Calculated properties

crystal	case	theory	remark	reaction energy [eV]	reaction energy (to the product, at the best site found) [eV]
Co(0001) clean surface	reaction AlMe2* → AlMe* + Me* (further dissociation; following AlMe3 → AlMe2* + Me*; the grafted Al is bonded to three Co of the surface), 0.84 nm² simulation cell	r2SCAN+rVV10	not checked against measurements	-0.45	-0.55